Ta5Cr (space group Cmmm), neutral tantalum monovacancy (V_Ta) (site 1 of 3), simulation box of 24 atoms by PBEsol+DMFT => largest local d moment surviving at long times in the paramagnet 0.732 Bohr magnetons, largest instantaneous d-shell magnetic moment 2.140 Bohr magnetons
MgSc5CuNi5 (space group Cm) by r²SCAN+rVV10 (remark: doubtful: it includes the strain energy of another functional's geometry) => E_f -0.39 eV atom⁻¹